First-principles data

formula & case & functional & remark & E$_B$(Ga 2p3/2) (adsorbate-free surface E$_{vac}$ = 0, calibrated to one experimental line) [eV] \\
\hline
amorphous InGaZnO4 with 6.9 OH per nm² & surface Ga atom (bonded to 4 O; 4.7 Å below the adsorbate-free surface's top heavy atom) beside intact adsorbed TaCl5, coverage 0.86 per nm² & PBEsol ΔSCF on r2SCAN+rVV10 geometries & its lab check passed, but had no case like this; one small patch, and a learned potential made the glass; the surface is metastable, as it has a lower form; its calibration, in a metal, may not carry over; at best metastable, as a reacted form is lower; a bond of the surface opens & 1121.36 \\